Crystal	Space group	System	Theory	Remark	Result
Mn2IrAl2B2	Cmmm	-	DFT-r2SCAN	doubtful: it includes the strain energy of another functional's geometry	ΔE<sub>f</sub> -0.6 eV atom⁻¹
Ge<sub>2</sub>SiN<sub>4</sub>	Fd-3m	(001)-plane biaxial strain: -2.25%, cell clamped out of plane	DFT (LDA)	-	calculated VBM–CBM gap 1.8 eV
Co2NiPt2	R3m	-	PET-OMat-S (machine-learned potential)	-	ΔE<sub>f</sub> 0.1 eV atom⁻¹
CsRbMgCrH<sub>6</sub>	P3m1	spins antiparallel between neighbouring (0001) planes	r²SCAN+rVV10	-	largest single-site spin moment (m<sub>max</sub>) 1.592 Bohr magnetons; energy referenced to the state obtained from a ferromagnetic (FM) initial guess -2.74 meV per Cr atom
Pt2GeSn	Amm2	-	DFT-r2SCAN	-	density of states within about 0.4 eV of the Fermi energy 0.392 states/eV per atom; configurational energy (Pmmn ordering taken as zero) 32.97 meV atom⁻¹
ScWN3	Pmc21	-	DFT-PBEsol	-	lowest optical phonon frequency at Γ (imaginary shown as negative) 86.64 cm^-1; photon energy at which the absorption coefficient reaches 10 μm⁻¹ 2.284 eV; R at 589 nm 37.91 %; refractive index at 589 nm 4.191; k at 589 nm 0.236; refractive index at 193 nm 1.887
Sc<sub>3</sub>Cd<sub>2</sub>In	P4/mmm	(100) in-plane biaxial strain of +2.4%	LAK	-	calculated VBM–CBM gap 0.0 eV
TaCoNi<sub>2</sub>Al<sub>4</sub>	P4/mmm	-	DFT-PBEsol	-	total magnetic moment per atom 0.1 μ_B/atom
Sb<sub>3</sub>GaS<sub>4</sub>Te<sub>2</sub>	Cm	using the In<sub>3</sub>GaS<sub>4</sub>Te<sub>2</sub> cell parameters	rMS-RPBEl	-	density of states within about 0.2 eV of the Fermi energy 0.137 states/eV per atom
Sc<sub>3</sub>Ru<sub>4</sub>Sb	R-3m	-	SevenNet-0 (machine-learned potential)	-	K<sub>0</sub> 165 GPa
BaMgIn<sub>3</sub>	I-4m2	[100] axis strained uniaxially by -0.75%	DFT-r2SCAN	-	c-axis length 12.62 Å; ρ<sub>calc</sub> 5.729 g/cm^3; mean NN distance 3.072 Å; distance from indium to the closest atom in its first coordination shell 2.875 Å; maximum distance from In to its first-shell neighbors 2.966 Å
EuCo<sub>4</sub>P<sub>3</sub>	P4/mmm	(001) in-plane biaxial strain of +1%	DFT-PBEsol	-	lattice constant a 3.679 Å; c-axis length 7.838 Å; ρ<sub>calc</sub> 7.522 g/cm^3; mean NN distance 2.284 Å; distance from cobalt to the closest atom in its first coordination shell 2.173 Å; maximum distance from Co to its first-shell neighbors 2.239 Å